Simulation summary

Within Boltzmann equation in PET-MAD, on a structure that the potential relaxed and DFT didn't, Li3O2 [P31] (temperature: 300) is found to have a MLIP-predicted mean relative line width of the phonon modes at 300 K from the Peierls-Boltzmann equation of 8.5 %.